At the PBEsol on HSE06 geometries level, Pd on Zn's site in wurtzite ZnO (space group P63mc) (charge +1, spin 3/2, about C3v symmetry, nucleus: Zn with 4 O at 1.96 to 2.01 Å, 3.29 Å from the atom with the most spin, mean of 3 alike) (remark: the isotropic part lacks core polarization) shows an isotropic part of the zinc-67 hyperfine coupling of -1.09 MHz and a ⁶⁷Zn anisotropic hyperfine constant b (A∥ = a + 2b) of -0.37 MHz.